DFT results

Within SevenNet-0 (machine-learned potential), intermetallic Re₂CoSn₃ (Cmmm, no. 65) is found to have a bulk modulus of 128 GPa.

Within DFT-PBEsol, HfAsP (P4/nmm) is found to have a bulk modulus of 132 GPa.